orthorhombic SrLaMg₂O₃F₃(210) slab in Pmc2₁, orthorhombic by DFT (r2SCAN) -> surface energy 1.1 J/m2